Calculated properties

Calculations on Ru5PbSi4 (I4/mmm) with a learned potential, on a structure that the potential relaxed and DFT didn't yield a volume of the MLFF-optimized structure without DFT optimization of 14.06 Å^3/atom, a MLIP formation energy (MLIP-relaxed structure, no DFT relaxation) of -0.396 eV atom⁻¹ and a MLIP energy above competing phases (MLIP-relaxed structure, no DFT relaxation) of 128 meV/atom.

Calculations on Si24O48(O2) (No. 119) with r2SCAN yield a formation energy of -2.92 eV atom⁻¹.

Calculations on LaRuIrSi2 (I-4m2) with r2SCAN yield a mass density of 9.13 g/cc, an energy above the lowest-energy combination of other phases of -21 meV/atom, a cohesive energy per atom of 6.40 eV atom⁻¹ and a DOS at the Fermi level of 0.45 per eV per atom.

Calculations on Sc10Zr5Ru10Ag9Al (I4) with r2SCAN yield a formation energy of -0.53 eV atom⁻¹.